First-principles data

DFT-PBEsol predicts that the band of the Si-O stretch of O bonded to Mg and Si (one mode per cell) at the reacting site after the step O-SiMe3* + MgCp2 → O-Mg(C5H5)* + Si(C5H5)Me3 (earlier: SiMe3(NMe2) binds at O-H and loses NMe2 as HNMe2) on hydroxylated α-cristobalite SiO2(101) (single silanols, 4.9 OH/nm²) (in-plane cell area of 1.6 nm²) (remark: not checked against measurements; the product may have lower forms) has an infrared intensity (per cell, field normal to the surface) of 150 km/mol.